Simulation summary

Compound; Symmetry; System; Theory; Result
ScGaAl; P4/nmm; -; DFT-PBEsol; "wavenumber of the lowest-lying optical phonon at the Brillouin zone centre (negative if imaginary) 92.05 1/cm; ab-plane electron-phonon resistivity at room temperature 20.73 μΩ cm; ρph(300 K) along c 37.32 μΩ cm; total EPC strength λ 0.332; mean free path le of conduction electrons at room temperature 5.586 nm"
GePb₂Te₃; P-3m1; -; DFT (LDA); wavenumber of the lowest-lying optical phonon at the Brillouin zone centre (negative if imaginary) -34.87 1/cm
K₄H₂ClBr; P2/m; at 6 gigapascals; DFT-r2SCAN; "wavenumber of the lowest-lying optical phonon at the Brillouin zone centre (negative if imaginary) 45.72 1/cm; one-third of the trace of the high-frequency dielectric tensor 2.679; zero-frequency electronic refractive index (directional average) 1.637"
Tl₂BaSn₂Te₄; C2/m; under uniaxial strain of -1.5% in the [010] direction; DFT-r2SCAN; wavenumber of the lowest-lying optical phonon at the Brillouin zone centre (negative if imaginary) 20.01 1/cm
Ca4N2HCl; R-3m; -; DFT-r2SCAN; "wavenumber of the lowest-lying optical phonon at the Brillouin zone centre (negative if imaginary) 68.23 1/cm; one-third of the trace of the high-frequency dielectric tensor 4.529; zero-frequency electronic refractive index (directional average) 2.128; signed birefringence (nε − nω) -0.060"
Ta₂Ti₃Mn; R-3m; -; DFT-r2SCAN; wavenumber of the lowest-lying optical phonon at the Brillouin zone centre (negative if imaginary) 119.4 1/cm
HgSbP; Cm; under uniaxial strain of +0.8% in the [010] direction; rVV10; wavenumber of the lowest-lying optical phonon at the Brillouin zone centre (negative if imaginary) 27.10 1/cm
MgScTa; P3m1; -; PET-MAD-S 1.6 (machine-learned potential); wavenumber of the lowest-lying optical phonon at the Brillouin zone centre (negative if imaginary) 98.45 1/cm